Calculated properties

We ran r²SCAN on Cu at the Σ9 symmetric tilt GB in fcc Ir with boundary plane (221) and tilt axis [1-10] (substituting for Ir, 2.25 solute atoms per nm²) and found that its nearest-neighbor Cu-Ir distance (shortest) is 2.53 Å, its net Bader charge of the Cu solute atom is 0.38 e and its change in grain boundary normal expansion with respect to the clean boundary is -0.03 Å.